Computed values

At the PET-OMat-S (machine-learned potential) level, LaLuZrGa₂ intermetallic in #119 shows a V/N of 25.0 Å³ per atom.

According to r2SCAN meta-GGA, HgBe3S3Se in R3m (-2% uniaxial strain along [11-20]) has a lattice parameter along the a axis of 3.641 Å, a unit-cell edge length c of 36.91 Å, a crystallographic density Dx of 4.799 g/cc, a mean NN distance of 2.143 Å, a shortest S nearest-neighbour distance of 2.060 Å and a d_max from S to its first coordination shell of 2.220 Å.

At the HSE06 hybrid DFT level, AgIn2AsSe2 in I-4m2 shows a ΔHf of -0.49 eV atom⁻¹.

According to DFT (PBEsol), Al3 Cu3 Hf3 Ir1 Ni2 in #44 has a bulk modulus B of 169 GPa.

According to mBEEF, NbNiSi in P-62m has a V/N of 13.2 Å³ per atom.

According to r2SCAN meta-GGA, copper calcium chloride (Cu₂CaCl₄) in #111 (remark: doubtful) has a reciprocal of the direction-averaged inverse hole effective mass of 2.892 m0.

According to r2SCAN meta-GGA, molybdenum vanadium boride (MoVB₄) in #71 has a V/N of 8.3 Å³ per atom.

At the HSE06+D3(BJ) level, BiSb3STe5 in Pm shows a ΔHf of -0.19 eV atom⁻¹.

According to vdW-DF-cx, Hf2 N2 S1 in #164 (ε_[0001] = +2.25%, uniaxial) has a V/N of 14.3 Å³ per atom.

At the DFT (PBEsol) level, LiTiPdGa intermetallic in #216 shows a ΔHf of -0.60 eV atom⁻¹.

At the r2SCAN meta-GGA level, Rb2YScSe4 in P2/m (+2.4% uniaxial strain along [001]) shows an E_strained − E_unstrained of 3.212 meV atom⁻¹ and an axial stress under uniaxial loading (tensile positive) of 1.444 GPa.

According to vdW-DF3-opt1, rhodium platinum arsenide (RhPtAs) in #216 has a V/N of 16.2 Å³ per atom.